Calculated properties

formula, symmetry, system, method, remark, result
Ni₂Rh₄Ti₂B, No. 139, "vanadium substituting for Ti, 1 out of 8", DFT-r2SCAN, -, density of electronic states g(E) within roughly 0.4 eV on either side of the Fermi level 0.557 states/eV per atom
β-Ti3Au, Pm-3n, "W substituting for Au, 25% W", DFT-r2SCAN, -, density of electronic states g(E) within roughly 0.4 eV on either side of the Fermi level 1.212 states/eV per atom
CrTiN₂, No. 164, -, DFT-HSE06, not the ground state, density of electronic states g(E) within roughly 0.4 eV on either side of the Fermi level 0.184 states/eV per atom; spin polarization near the Fermi level -19.87 %; largest on-site spin moment 2.662 Bohr magnetons
AlZnY₂, No. 225, -, vdW-DF3-opt1, -, density of electronic states g(E) within roughly 0.4 eV on either side of the Fermi level 0.677 states/eV per atom
ScTiRh, P4/nmm, "Ir substituting for Rh, 1 in 8", DFT-r2SCAN, -, density of electronic states g(E) within roughly 0.4 eV on either side of the Fermi level 0.833 states/eV per atom
Ni₂CoTi, No. 123, "Al substituting for Co, 1 out of 8", DFT-PBEsol, -, density of electronic states g(E) within roughly 0.4 eV on either side of the Fermi level 0.733 states/eV per atom; spin polarization near the Fermi level -12.22 %; total spin magnetic moment of the cell 1.485 Bohr magnetons; largest on-site spin moment 0.294 Bohr magnetons
Sn₃Ag₅Pd₄, No. 156, "In substituting for Sn (next to 6 Ag and 6 Sn), 1 out of 12", DFT-r2SCAN, -, density of electronic states g(E) within roughly 0.4 eV on either side of the Fermi level 0.344 states/eV per atom
SnIn₂Pd₅CuSb, No. 6, -, DFT-r2SCAN, -, density of electronic states g(E) within roughly 0.4 eV on either side of the Fermi level 0.402 states/eV per atom; ΔE_mix vs. Pmm2 Cu₆In₂SnSb and Pmm2 Pd₆In₂SnSb -20.55 meV atom⁻¹
BiZnMg, -, "neutral Zn vacancy in a sheet, 24-atom simulation cell", DFT-PBEsol, -, density of electronic states g(E) within roughly 0.4 eV on either side of the Fermi level 0.263 states/eV per atom
Zr₄LaSe₈, No. 166, "Br substituting for Se (3-fold site), 1 out of 16", DFT-HSE06, -, density of electronic states g(E) within roughly 0.4 eV on either side of the Fermi level 0.371 states/eV per atom
Al₄Pt₂Ru, No. 166, "Co substituting for Pt, 1 out of 8", BEEF-vdW, -, density of electronic states g(E) within roughly 0.4 eV on either side of the Fermi level 0.378 states/eV per atom
Lu5Sn3O, Fmmm, "P substituting for O, 1 in 4", r²SCAN+SOC, -, density of electronic states g(E) within roughly 0.4 eV on either side of the Fermi level 0.557 states/eV per atom
MnMo₄B₂Si, No. 69, "neutral B antisite on the Si site, 32-atom simulation cell", DFT-PBEsol, not the ground state, density of electronic states g(E) within roughly 0.4 eV on either side of the Fermi level 0.631 states/eV per atom; spin polarization near the Fermi level 13.62 %; total spin magnetic moment of the cell 8.018 Bohr magnetons; largest on-site spin moment 1.902 Bohr magnetons
AgIr₃Sr₂Ge₄, No. 21, "neutral Ir vacancy (4-fold site), 30-atom simulation cell", DFT-r2SCAN, -, density of electronic states g(E) within roughly 0.4 eV on either side of the Fermi level 0.542 states/eV per atom
Ti4V9, R-3m, "neutral Ti vacancy (16-fold site), 52-atom cell", DFT-PBEsol, -, density of electronic states g(E) within roughly 0.4 eV on either side of the Fermi level 1.516 states/eV per atom
SrYIr4, F-43m, "Lu substituting for Y, 1 in 4", r²SCAN+D3(BJ)+SOC, -, density of electronic states g(E) within roughly 0.4 eV on either side of the Fermi level 0.764 states/eV per atom
Nb₁₄TaSb, No. 123, "neutral Nb vacancy (site 5 of 5), 32-atom simulation cell", OFR2, -, density of electronic states g(E) within roughly 0.4 eV on either side of the Fermi level 1.148 states/eV per atom
AlMoTa₂N₂, No. 129, "neutral Ta vacancy (site 1 of 2), 48-atom simulation cell", r²SCAN+D3(BJ)-ATM+SOC, -, density of electronic states g(E) within roughly 0.4 eV on either side of the Fermi level 0.303 states/eV per atom
Sr4RuFeO8, Cmmm, "neutral H interstitial, 28-atom cell", DFT-r2SCAN, -, density of electronic states g(E) within roughly 0.4 eV on either side of the Fermi level 0.174 states/eV per atom; spin polarization near the Fermi level -98.78 %; total spin magnetic moment of the cell 15 Bohr magnetons; largest on-site spin moment 3.906 Bohr magnetons
Ti₆CN₂O₃, No. 12, -, DFT-PBEsol, -, density of electronic states g(E) within roughly 0.4 eV on either side of the Fermi level 0.402 states/eV per atom; arithmetic mean of the Voigt and Reuss shear moduli 143.0 GPa; VRH Young's modulus 360.4 GPa; isotropic Poisson ratio (VRH) 0.260; longitudinal wave speed cL in a polycrystal 9.019 km/s; transverse sound velocity vt of the polycrystalline aggregate 5.136 km/s
AgPd₄Sr, No. 216, "neutral Pd vacancy, 24-atom simulation cell", SCAN, -, density of electronic states g(E) within roughly 0.4 eV on either side of the Fermi level 0.627 states/eV per atom
NbVI6, P-31m, "neutral I vacancy, 24-atom cell", rVV10, -, density of electronic states g(E) within roughly 0.4 eV on either side of the Fermi level 0.689 states/eV per atom; spin polarization near the Fermi level -6.00 %; total spin magnetic moment of the cell 4.961 Bohr magnetons; largest on-site spin moment 2.209 Bohr magnetons
AlIn₂Sc₅, No. 139, "neutral Sc vacancy (next to 2 Al, 4 In and 6 Sc), 32-atom simulation cell", DFT-HSE06, -, density of electronic states g(E) within roughly 0.4 eV on either side of the Fermi level 0.711 states/eV per atom
Cd₂Re₃Mn₃Ge₄, No. 65, -, DFT-HSE06, -, density of electronic states g(E) within roughly 0.4 eV on either side of the Fermi level 0.414 states/eV per atom; spin polarization near the Fermi level -39.51 %; largest on-site spin moment 3.974 Bohr magnetons